{"compound": "N3V2", "space_group": "P-3m1, trigonal", "system": "(10-10) surface, thickness t = 4.8 Å", "method": "r2SCAN meta-GGA", "calculated band-gap energy [eV]": 0.0}